Computed values

We ran DFT-r2SCAN on a substitutional cobalt impurity at the nickel site (Co<sub>Ni</sub>) (next to 12 Ni) in Ni<sub>7</sub>Zn in Fm-3m (site fraction 1/28) and found that its density of states within about 0.4 eV of the Fermi level is 0.945 states/eV per atom, its spin polarisation near the Fermi level is -64.23 %, its net spin moment of the cell is 18.22 μB and its largest spin moment on one atom is 2.071 μB.

We ran HLE17 on Hf<sub>4</sub>C<sub>2</sub>SiGe in P-6m2 and found that its density of states within about 0.4 eV of the Fermi level is 0.384 states/eV per atom.

We ran HISS on PdSi<sub>2</sub> in Pnnm (remark: doubtful: the k-mesh, or the interpolation on it, may be too coarse) and found that its density of states within about 0.4 eV of the Fermi level is 0.238 states/eV per atom.

When Ta<sub>2</sub>Fe<sub>3</sub>Ga in P6<sub>3</sub>/mmc is calculated with DFT-r2SCAN, the density of states within about 0.4 eV of the Fermi level is 0.672 states/eV per atom, the spin polarisation near the Fermi level is 46.49 % and the largest spin moment on one atom is 2.066 μB.

We ran TM on a substitutional indium impurity at the gold site (In<sub>Au</sub>) in Au<sub>4</sub>Cu<sub>4</sub>Ge in I4/mmm (site fraction 1/12) and found that its density of states within about 0.4 eV of the Fermi level is 0.311 states/eV per atom.

We ran r2SCAN+SOC on neutral niobium on the tantalum site (Nb<sub>Ta</sub>) in TaNb<sub>5</sub>C<sub>3</sub> in R3 (supercell size: 36 atoms) (remark: doubtful: the average over energy may be far from the value at the Fermi level itself, and can even change the other way) and found that its density of states within about 0.4 eV of the Fermi level is 0.374 states/eV per atom.

When a neutral Cu vacancy (site 2 of 2) in AuCu6Ga in P-6m2 (24-atom cell) is calculated with DFT-r2SCAN, the density of states within about 0.4 eV of the Fermi level is 0.273 states/eV per atom.

We ran EV93 on a neutral rhodium vacancy (V<sub>Rh</sub>) in CaRh<sub>2</sub>GaGe in I4mm (supercell size: 25 atoms) and found that its density of states within about 0.4 eV of the Fermi level is 0.476 states/eV per atom.

We ran DFT-PBEsol on Ag2Cr2TiSe6 in P-31m and found that its density of states within about 0.4 eV of the Fermi level is 0.275 states/eV per atom, its spin polarisation near the Fermi level is 17.12 % and its largest spin moment on one atom is 2.846 μB.

We ran DFT (LDA) on a neutral tellurium vacancy (V<sub>Te</sub>) in La<sub>6</sub>BiSb<sub>3</sub>Te<sub>2</sub> in P-1 (supercell size: 36 atoms) and found that its density of states within about 0.4 eV of the Fermi level is 0.431 states/eV per atom.

When WFeIr<sub>2</sub> in P4/mmm is calculated with DFT-r2SCAN, the density of states within about 0.4 eV of the Fermi level is 0.562 states/eV per atom.

We ran optB88-vdW on Mg<sub>2</sub>Rh in I4/mcm and found that its density of states within about 0.4 eV of the Fermi level is 0.417 states/eV per atom.

When a neutral lanthanum vacancy (V<sub>La</sub>) in Ca<sub>2</sub>La<sub>3</sub>Sn<sub>3</sub> in P6<sub>3</sub>/mcm (supercell size: 32 atoms) is calculated with vdW-DF-cx, the density of states within about 0.4 eV of the Fermi level is 0.517 states/eV per atom.

When Ag<sub>8</sub>Ga<sub>3</sub> in C2/m is calculated with optB88-vdW, the density of states within about 0.4 eV of the Fermi level is 0.283 states/eV per atom.

When CaMgAg<sub>4</sub>Au in I-4m2 is calculated with r2SCAN+D3(BJ)-ATM+SOC, the density of states within about 0.4 eV of the Fermi level is 0.366 states/eV per atom and the energy of mixing from CaMgAg5 and CaMgAu5 in the I-4m2 structure is -0.443 meV/atom.

We ran r2SCAN+rVV10+SOC on Au substituting for Ti in TiS in P-6m2 (1 in 18) and found that its density of states within about 0.4 eV of the Fermi level is 0.373 states/eV per atom.

When a substitutional copper impurity at the silver site (Cu<sub>Ag</sub>) in La<sub>2</sub>AgBi in P4/mmm (site fraction 1/8) is calculated with optB88-vdW, the density of states within about 0.4 eV of the Fermi level is 0.837 states/eV per atom.

When a neutral palladium vacancy (V<sub>Pd</sub>) (12-fold site) in MgPd<sub>7</sub>Sb<sub>2</sub>As<sub>2</sub> in C2/m (supercell size: 48 atoms) is calculated with r2SCAN+SOC, the density of states within about 0.4 eV of the Fermi level is 0.434 states/eV per atom.

When Fe<sub>7</sub>NiB<sub>4</sub> in Amm2 is calculated with r2SCAN+rVV10, the density of states within about 0.4 eV of the Fermi level is 0.468 states/eV per atom, the spin polarisation near the Fermi level is -46.36 % and the largest spin moment on one atom is 2.655 μB.

When a neutral Al vacancy in PdAl4Si in I41/amd (48-atom cell) is calculated with BEEF-vdW, the density of states within about 0.4 eV of the Fermi level is 0.288 states/eV per atom.

We ran DFT-HSE06 on a substitutional molybdenum impurity at the rhodium site (Mo<sub>Rh</sub>) in NbRh in P4/mmm (site fraction 1/16) and found that its density of states within about 0.4 eV of the Fermi level is 0.655 states/eV per atom.

We ran r2SCAN+rVV10 on a neutral O vacancy in La9In3O2 in P-3m1 (28-atom cell) and found that its density of states within about 0.4 eV of the Fermi level is 0.967 states/eV per atom.

When Zn substituting for Mg in Mg2ScPd2 in P-3m1 (1 in 12) is calculated with DFT-PBEsol, the density of states within about 0.4 eV of the Fermi level is 0.546 states/eV per atom.

When La<sub>3</sub>Rh<sub>18</sub>Ga<sub>2</sub>Si<sub>10</sub> in C2 (mid pair) is calculated with DFT-PBEsol, the density of states within about 0.4 eV of the Fermi level is 0.385 states/eV per atom and the interaction energy of the pair (negative for attraction) is 0.007 eV.

When a substitutional zinc impurity at the palladium site (Zn<sub>Pd</sub>) in La<sub>2</sub>CoPdC in P4/mmm (site fraction 1/6) is calculated with DFT-PBEsol, the density of states within about 0.4 eV of the Fermi level is 0.569 states/eV per atom.

When C15 ZrMo<sub>2</sub> is calculated with MS-PBEl, the density of states within about 0.4 eV of the Fermi level is 0.610 states/eV per atom.

When a substitutional nitrogen impurity at the carbon site (N<sub>C</sub>) (next to 1 Ti and 3 W) in WTiSiC<sub>3</sub> in P3m1 (site fraction 1/12) is calculated with DFT (LDA), the density of states within about 0.4 eV of the Fermi level is 0.338 states/eV per atom.

We ran WC on a neutral In-on-Au antisite in Ni2AuIn in P4/mmm (32-atom cell) (remark: doubtful: the average over energy may be far from the value at the Fermi level itself, and can even change the other way) and found that its density of states within about 0.4 eV of the Fermi level is 0.469 states/eV per atom.

We ran DFT-HSE06 on a neutral Fe-on-Co antisite (next to 2 Co, 2 Fe, 2 Mn and 6 Ni) in MnFe2Co3Ni6 in P2/m (24-atom cell) (remark: doubtful: the run may have ended in a false, metastable or unconverged electronic or spin state) and found that its density of states within about 0.4 eV of the Fermi level is 0.274 states/eV per atom, its spin polarisation near the Fermi level is -24.23 % and its net spin moment of the cell is 40.5 μB.

When a neutral gallium vacancy (V<sub>Ga</sub>) (5-fold site) in Sr<sub>2</sub>Pt<sub>4</sub>Ga<sub>3</sub>As in C222 (supercell size: 30 atoms) is calculated with DFT-HSE06, the density of states within about 0.4 eV of the Fermi level is 0.271 states/eV per atom.

We ran DFT-HSE06 on V<sub>4</sub>Cr<sub>3</sub>Ga in P4/mmm and found that its density of states within about 0.4 eV of the Fermi level is 0.555 states/eV per atom.

We ran DFT (LDA) on V5S4 in I4/m and found that its density of states within about 0.4 eV of the Fermi level is 0.654 states/eV per atom.